Calculated properties

## monoclinic Pt7Ag5 (001) surface (space group C2/m, #12), 6.9 Å film
PBEsol results
E_surf: 1.53 J m-2

## cubic Cs2RbAsF6 (110) surface (space group Fm-3m, #225), 13.3 Å film
r²SCAN-L results
remark: doubtful: it includes the strain energy of another functional's geometry
E_surf: 0.23 J m-2

## Pd3Ag (space group Pm-3m), (111) surface, 4.5 Å film
r2SCAN results
E_surf: 1.40 J m-2

## tetragonal Sc5RuPd4 (110) surface (space group P4/mmm, #123), 9.1 Å film
PBEsol results
E_surf: 1.50 J m-2

## Nb6CN2 (space group P-31m), (10-10) surface, 13.8 Å film
vdW-DF3-opt2 results
remark: doubtful: it includes the strain energy of another functional's geometry
E_surf: 2.98 J m-2

## tetragonal Sc4GeS3 (100) surface (space group I4/mmm, #139), 10.5 Å film
r2SCAN results
E_surf: 0.68 J m-2

## Au5Ag4Ge (space group P4/mmm), (101) surface, 8.6 Å film
PBEsol results
E_surf: 1.10 J m-2

## CsLiTeCl6 (space group P312), (11-20) surface, 9.9 Å film
PBEsol results
E_surf: 0.24 J m-2

## orthorhombic Ti2Co7 (001) surface (space group Fmmm, #69), 11.6 Å film
r2SCAN results
remark: doubtful
E_surf: 2.46 J m-2

## cubic MnRuIrGe (110) surface (space group F-43m, #216), 8.5 Å film
r2SCAN results
E_surf: 1.85 J m-2

## cubic ZnInSn (110) surface (space group F-43m, #216), 18.6 Å film
r2SCAN results
E_surf: 0.47 J m-2

## hexagonal CsSnBi (10-10) surface (space group P6_3mc, #186), 11.9 Å film
PBEsol results
E_surf: 0.43 J m-2

## tetragonal Sc3Rh2Al (110) surface (space group P4/mmm, #123), 6.8 Å film
r2SCAN results
E_surf: 1.61 J m-2

## orthorhombic In2TeMoO8 (010) surface (space group Cmmm, #65), 6.9 Å film
PBEsol results
E_surf: 0.26 J m-2

## antifluorite Rb2O (110) surface (space group Fm-3m, #225), 19.0 Å film
LDA (VWN) results
remark: doubtful: it includes the strain energy of another functional's geometry
E_surf: 0.36 J m-2

## tetragonal HfTa4Nb5 (101) surface (space group P4/mmm, #123), 12.9 Å film
HISS results
remark: doubtful: it includes the strain energy of another functional's geometry
E_surf: 2.43 J m-2